Compound; Symmetry; Case; Theory; Remark; Result
Be4 Mg2 N1 P3(010) surface; Cm; slab thickness = 5.3 Å; vdW-DF-cx; doubtful: it includes the strain energy of another functional's geometry; γ_surf 1.2 J m⁻²
Cr2 Mo1 N2 Nb1(110) surface; P4mm; slab thickness = 8.5 Å; PET-OMat-S (machine-learned potential); -; γ_surf 1.6 J m⁻²
cubic cesium hexabromostannate(111) surface; -; slab thickness = 6.2 Å; RPBE; doubtful: it includes the strain energy of another functional's geometry; γ_surf 0.0 J m⁻²
La1 O1 S1(110) surface; Cmce; slab thickness = 5.4 Å; PBEsol+D3(BJ); -; electron affinity χ 1.7 eV
Y2TiAlN4; P-42m; -; DFT-PBEsol; -; "density of states within about 0.4 eV of the Fermi energy 0.314 states/eV per atom; mixing enthalpy with respect to P-43m Y3AlN4 and P-43m Ti3AlN4 34.20 meV/atom"
cinnabar cadmium telluride(10-10) surface; P3121; slab thickness = 17.0 Å; DFT-PBE; doubtful: it includes the strain energy of another functional's geometry; γ_surf 0.3 J m⁻²
ZrTaCN; P3m1; -; DFT-PBE; -; "a 3.139 Å; c 5.469 Å; ρ_calc 10.61 g/cm^3; mean nearest-neighbor separation 2.242 Å; smallest interatomic separation 2.210 Å"
Ge7Si5; P3m1; In substituting for Si (site 1 of 5), 1 in 15; DFT-r2SCAN; doubtful; energy of substitution 0.9 eV
Sc2Ge2Te5; P-3m1; neutral Sc vacancy, 36-atom cell; rev-vdW-DF2; -; "avg. 1NN radial relaxation around the defect (+ outward, − inward) 0.118 Å; max. displacement of host atoms 0.407 Å"
C4 Ti3 W1(11-20) surface; R-3m; slab thickness = 7.7 Å; DFT-PBE; -; "mean nearest-neighbor separation 2.075 Å; height difference between the highest and lowest nuclei in the film 6.238 Å; smallest interatomic separation 2.003 Å"
C1 Ge4 Si3; R3m; Sn at the Si position (Sn_Si) (site 1 of 3), site fraction 1/12; DFT-PBEsol; -; energy of substitution -0.9 eV
Sb1 Se3(100) surface; P4/mmm; slab thickness = 11.6 Å; DFT-PBEsol; -; density of states within about 0.2 eV of the Fermi energy 0.525 states/eV per atom
Nb1 O4 W1; Cmmm; -; DFT (LDA); -; volume per atom 11 Å³ per atom
Bi1 O2 Sc1 Se1; Cmcm; -; MACE-MPA-0 (machine-learned potential); -; volume per atom 17 Å³ per atom
PtCu5; C2/m; (010) surface, 11.8 Å film; DFT-PBE; -; Fermi-level density of states 0.351 states/eV per atom
Ga4P2AsSb; Cm; (010) surface, 6.0 Å film; DFT (LDA); -; electron affinity χ 5.1 eV